Simulation summary

With r2SCAN molecular dynamics, we obtain for the recoil ejection of Mg from the surface of Cl-modified MgO(100) (O → 2 Cl, 5.7 per nm²), initially bare (kick along the outward normal to the Mg atom, which has 6 Mg-Cl bonds to the surface and lies 1.42 Å below the highest atom, 1.41 nm² cell at 0 K, one trajectory after a recoil of 11.52 eV) a magnetic moment within the Mg's atomic spheres (at 125.96 fs) of 0.13 μB.